Simulation summary

According to r2SCAN+rVV10, a two-quintuple-layer α-In₂Se₃ slab (tetrahedral sides adjoining the van der Waals gap) during interlayer slip from AcBbA-BcCaB to AcBbA-CaAbC (under +1% biaxial strain, stacking listed bottom to top, anions in uppercase) (remark: not checked against measurements) has a magnitude of the electrostatic potential step across a lone α-In2Se3 layer on this lattice of 1.345 V, a 2D elastic stiffness constant C11 of the monolayer of 72.0 N/m and a 2D elastic stiffness constant C12 of the monolayer of 27.3 N/m.